Calculated properties

InAlS3 in R3c | PBE+D3 | reciprocal of the direction-averaged inverse hole effective mass: 0.672 m_0
tetragonal Hf1 O8 Ti2 Zr1 in I-4 | PBEsol | reciprocal of the direction-averaged inverse hole effective mass: 1.651 m_0
SnSiGeO6 in P1 | PBE (remark: doubtful) | reciprocal of the direction-averaged inverse hole effective mass: 3.902 m_0
Mg4CdO5 in Immm | PBE | reciprocal of the direction-averaged inverse hole effective mass: 1.832 m_0
monoclinic Al1 Cu2 In1 O16 W4 in C2 | PBEsol | reciprocal of the direction-averaged inverse hole effective mass: 2.241 m_0 | ΔH_mix relative to CuInW2O8 (C2/c) and CuAlW2O8 (C2/c): 14.11 meV atom⁻¹
Co2NiCl5Br in Cm | vdW-DF2 (remark: doubtful) | reciprocal of the direction-averaged inverse hole effective mass: 7.468 m_0
monoclinic S1 Se2 Te1 Zn4 in Cm | PBEsol | reciprocal of the direction-averaged inverse hole effective mass: 0.225 m_0 | G_VRH: 28.41 GPa | Hill Young's modulus E_H: 74.06 GPa | highest zone-center phonon frequency of the computed cell: 299.6 1/cm | ΔH_mix relative to Zn2SSe (Cm) and Zn2TeSe (Cm): 20.82 meV atom⁻¹
tetragonal Mo1 O6 W1 in P4cc | LDA (remark: doubtful) | reciprocal of the direction-averaged inverse hole effective mass: 1.750 m_0
Pb1 Se1, two-dimensional (2D) nanosheet | r2SCAN | reciprocal of the direction-averaged inverse hole effective mass: 0.145 m_0
tetragonal Cs2 H1 I1 in P4/mbm | PBE | reciprocal of the direction-averaged inverse hole effective mass: 3.519 m_0 | G_VRH: 4.45 GPa | Hill Young's modulus E_H: 11.36 GPa | elastic constant C11: 16.28 GPa | elastic constant C12: 4.24 GPa | elastic constant C13: 2.92 GPa
monoclinic Ge2 Se1 Te1 in Cm | WC (remark: doubtful) | reciprocal of the direction-averaged inverse hole effective mass: 0.257 m_0
cubic Ba1 O6 Sr1 Ti1 Zr1 in F-43m | PBEsol (remark: doubtful) | reciprocal of the direction-averaged inverse hole effective mass: 1.189 m_0